WSb2O6(0 0 1) surface (No. 2), against: water
functional: r²SCAN
semilocal IP: 7.20 eV
semilocal EA: 5.30 eV

delafossite CuGaO2 (R-3m), (11-20) surface, against: water
functional: r²SCAN
semilocal IP: 4.75 eV
semilocal EA: 3.41 eV